Crystal & Case & Theory & Result \\
\hline
[In(C$_8$H$_5$O$_4$)(OH)(H$_2$O)$_4$]⁺ cation in water & octahedral, singlet, ligand bound by 1 carboxyl O, protonated at carboxyl O; ligand, in any protonation state: phthalate & B3LYP-D4/C-PCM with 12 explicit outer waters & mean length of the In–O bonds to the ligand's carboxyl donors 2.169 angstrom; average In–OH bond length 2.103 angstrom; mean indium–oxygen distance for inner-sphere water ligands 2.224 angstrom; number of hydrogen bonds donated to outer-sphere water molecules 7; number of H-bonds accepted by the solute from the outer waters 5 \\
In(C$_2$F$_3$O$_2$)(H$_2$O)$_5$²⁺ (aq) & octahedral, singlet, ligand bound by 1 carboxyl O; ligand, in any protonation state: trifluoroacetate & B3LYP-D4/C-PCM with 12 explicit outer waters & mean length of the In–O bonds to the ligand's carboxyl donors 2.207 angstrom; mean indium–oxygen distance for inner-sphere water ligands 2.193 angstrom; number of hydrogen bonds donated to outer-sphere water molecules 9; number of H-bonds accepted by the solute from the outer waters 1 \\